Computed values

1. tetragonal Ca<sub>2</sub>MnF<sub>6</sub> in P4<sub>2</sub>/mnm, tetragonal: r²SCAN+U main component V<sub>zz</sub> of the EFG tensor at Ca 2.54 ×10²¹ V/m², electric field gradient asymmetry η at the calcium nucleus 0.27, magnitude of the Ca quadrupole coupling constant 2.51 MHz, frequency of the uppermost Ca NQR line 0.534 MHz, main component V<sub>zz</sub> of the EFG tensor at Mn 2.59 ×10²¹ V/m², electric field gradient asymmetry η at the manganese nucleus 0.33
2. orthorhombic CrGe<sub>2</sub> in Pnma, orthorhombic: r2SCAN main component V<sub>zz</sub> of the EFG tensor at Cr -1.92 ×10²¹ V/m², electric field gradient asymmetry η at the chromium nucleus 0.84, magnitude of the Cr quadrupole coupling constant 6.96 MHz, frequency of the uppermost Cr NQR line 3.87 MHz
3. LaNbSn3 in P63/mmc: r2SCAN main component V<sub>zz</sub> of the EFG tensor at La -3.19 ×10²¹ V/m², electric field gradient asymmetry η at the lanthanum nucleus 0.00, magnitude of the La quadrupole coupling constant 15.9 MHz, frequency of the uppermost La NQR line 3.40 MHz, main component V<sub>zz</sub> of the EFG tensor at Nb -7.98 ×10²¹ V/m², electric field gradient asymmetry η at the niobium nucleus 0.00
4. tetragonal CrNiRh<sub>6</sub> in P4/mmm, tetragonal: r2SCAN main component V<sub>zz</sub> of the EFG tensor at Cr -0.43 ×10²¹ V/m², electric field gradient asymmetry η at the chromium nucleus 0.00, magnitude of the Cr quadrupole coupling constant 1.55 MHz, frequency of the uppermost Cr NQR line 0.776 MHz, main component V<sub>zz</sub> of the EFG tensor at Ni -0.19 ×10²¹ V/m², electric field gradient asymmetry η at the nickel nucleus 0.00
5. tetragonal Ba<sub>2</sub>MgGe<sub>2</sub>O<sub>7</sub> in P-42<sub>1</sub>m, tetragonal: r2SCAN main component V<sub>zz</sub> of the EFG tensor at Ba -8.90 ×10²¹ V/m², electric field gradient asymmetry η at the barium nucleus 0.54, magnitude of the Ba quadrupole coupling constant 50.8 MHz, frequency of the uppermost Ba NQR line 26.6 MHz, main component V<sub>zz</sub> of the EFG tensor at Mg 1.59 ×10²¹ V/m², electric field gradient asymmetry η at the magnesium nucleus 0.00
6. monoclinic Mg<sub>2</sub>InGe in P2<sub>1</sub>/m, monoclinic: r2SCAN main component V<sub>zz</sub> of the EFG tensor at In -9.44 ×10²¹ V/m², electric field gradient asymmetry η at the indium nucleus 0.27, magnitude of the In quadrupole coupling constant 176 MHz, frequency of the uppermost In NQR line 29.2 MHz, main component V<sub>zz</sub> of the EFG tensor at Ge 3.07 ×10²¹ V/m², electric field gradient asymmetry η at the germanium nucleus 0.94
7. tetragonal Cu<sub>3</sub>GeS<sub>4</sub> in I-42m, tetragonal: r2SCAN main component V<sub>zz</sub> of the EFG tensor at Ge -0.06 ×10²¹ V/m², electric field gradient asymmetry η at the germanium nucleus 0.00, magnitude of the Ge quadrupole coupling constant 0.268 MHz, frequency of the uppermost Ge NQR line 0.045 MHz, main component V<sub>zz</sub> of the EFG tensor at S 12.3 ×10²¹ V/m², electric field gradient asymmetry η at the sulfur nucleus 0.02
8. trigonal K<sub>3</sub>Ag<sub>2</sub>NpCl<sub>9</sub> in P-3m1, trigonal: r²SCAN+U main component V<sub>zz</sub> of the EFG tensor at Ag 0.95 ×10²¹ V/m², electric field gradient asymmetry η at the silver nucleus 0.06
9. orthorhombic CaCeCuSe<sub>3</sub> in Cmcm, orthorhombic: r²SCAN+rVV10 main component V<sub>zz</sub> of the EFG tensor at Ca -1.65 ×10²¹ V/m², electric field gradient asymmetry η at the calcium nucleus 0.32, magnitude of the Ca quadrupole coupling constant 1.63 MHz, frequency of the uppermost Ca NQR line 0.346 MHz, main component V<sub>zz</sub> of the EFG tensor at Cu -1.00 ×10²¹ V/m², electric field gradient asymmetry η at the copper nucleus 0.71
10. Ba3Mg2In4 in C2/m: r2SCAN main component V<sub>zz</sub> of the EFG tensor at Mg 0.86 ×10²¹ V/m², electric field gradient asymmetry η at the magnesium nucleus 0.53, magnitude of the Mg quadrupole coupling constant 4.15 MHz, frequency of the uppermost Mg NQR line 1.19 MHz
11. orthorhombic AcInO<sub>3</sub> in Pnma, orthorhombic: r2SCAN main component V<sub>zz</sub> of the EFG tensor at In 1.28 ×10²¹ V/m², electric field gradient asymmetry η at the indium nucleus 0.77, magnitude of the In quadrupole coupling constant 23.9 MHz, frequency of the uppermost In NQR line 3.78 MHz, main component V<sub>zz</sub> of the EFG tensor at Ac -26.7 ×10²¹ V/m², electric field gradient asymmetry η at the actinium nucleus 0.11
12. brannerite-type UTi<sub>2</sub>O<sub>6</sub>: r²SCAN+U main component V<sub>zz</sub> of the EFG tensor at Ti -1.14 ×10²¹ V/m², electric field gradient asymmetry η at the titanium nucleus 0.57, magnitude of the Ti quadrupole coupling constant 6.81 MHz, frequency of the uppermost Ti NQR line 1.41 MHz